Computed values

N12 gives V<sub>6</sub>CN<sub>5</sub> (Amm2) a density of states within about 0.4 eV of the Fermi level of 0.212 states/eV per atom.

HSE06 hybrid DFT predicts that MnRh2Al3 (P4/mmm) (+3% biaxial strain in the (110) plane, other dimensions held) has a calculated band gap of 0.00 eV.

DFT (PBEsol) predicts that AuAgF<sub>6</sub> (P312) (remark: without LO-TO splitting) has a highest zone-center phonon of 563 cm⁻¹.

r2SCAN meta-GGA predicts that IrAgCuGa (F-43m) has a calculated band gap of 0.00 eV.

DFT (PBEsol) gives BaSrIrNiO<sub>6</sub> (F-43m) (remark: without LO-TO splitting) a highest zone-center phonon of 713 cm⁻¹.

SevenNet-0 (machine-learned potential) predicts that MnPt<sub>5</sub> (Cmmm) (remark: without LO-TO splitting) has a highest zone-center phonon of 168 cm⁻¹.

DFT (PBEsol) gives YW2B6 (P6/mmm) a lowest optical phonon at the zone centre (negative if imaginary) of 118.1 cm⁻¹.

rev-vdW-DF2 predicts that zinc-blende GaSb (shear strain of +2.4% between the [001] and [110] directions) has an energy relative to the unstrained cell of 1.861 meV/atom and a shear stress of 0.808 GPa.

HSE06 hybrid DFT gives RhZnCu<sub>4</sub> (F-43m) a formation energy of 0.02 eV per atom.

HISS+SOC predicts that Sn<sub>3</sub>Si<sub>3</sub>N<sub>8</sub> (R-3m) has a calculated smallest direct gap of 4.131 eV, a hole mass (harmonic mean over directions) of 1.045 m_e, a shear modulus (Hill average) of 166.1 GPa, a Young's modulus (Hill average) of 413.9 GPa, an elastic constant C11 of 524.0 GPa and an elastic constant C12 of 157.5 GPa.

DFT (PBEsol) predicts that Al<sub>3</sub>P<sub>2</sub>As (P3m1) (+1.5% [1-100] uniaxial strain) has a calculated smallest direct gap of 2.201 eV.

optB88-vdW predicts that Mg<sub>2</sub>Sn<sub>3</sub>S<sub>3</sub>Se<sub>2</sub> (R-3m) has a volume of 23.4 Å³ per atom.

r2SCAN meta-GGA gives HfGaZn (Imma) a phonon-limited resistivity at 300 K of 23.2 μΩ cm.

HSE06 hybrid DFT gives Li<sub>2</sub>CdGeSe<sub>2</sub>Te<sub>2</sub> (Fmm2) (+2% equibiaxial strain in (010)) a lattice constant a of 8.566 Å, a lattice constant b of 8.627 Å, a density of 4.456 g/cm³, a mean distance to the nearest neighbour of 2.531 Å, a shortest distance from Cd to its first shell of neighbours of 2.770 Å and a longest distance from Cd to its first shell of neighbours of 2.821 Å.

r2SCAN meta-GGA gives ScTa<sub>5</sub> (P-62m) a density of 13.72 g/cm³, a mean distance to the nearest neighbour of 2.933 Å, a lattice constant a of 5.193 Å, a lattice constant c of 4.923 Å and a mean distance from the Ta site to its 12 nearest neighbours of 2.999 Å.

HSE12s predicts that GeSbTe<sub>3</sub> (R-3) has a calculated band gap of 0.24 eV.